Computed values

At the r2SCAN+U level, NaNi₂(SeO₄)₂(OH)·H₂O (Cm) shows an electron mass 10° off the [101̄] direction of 0.57 mₑ, an electron m* (∥ b) of 0.61 mₑ and an effective electron mass m*_e (∥ [101]) of 0.65 mₑ. At the r2SCAN+rVV10 level, Cd₂TeS (P4̄m2) shows an electron eff. mass (ab plane) of 0.13 mₑ and an electron m* (∥ c) of 0.12 mₑ. According to r2SCAN+U, SnGa₂FeO₆ (P1) has an effective electron mass at 6° to the ab-plane normal of 0.26 mₑ and an electron mass transverse to that direction of 0.25 mₑ. At the r2SCAN+rVV10 level, Bi₂InNaCs₂ (Ibam) shows an electron m* (∥ c) of 0.10 mₑ, an electron effective mass along a of 0.11 mₑ and an electron m* (∥ b) of 0.17 mₑ.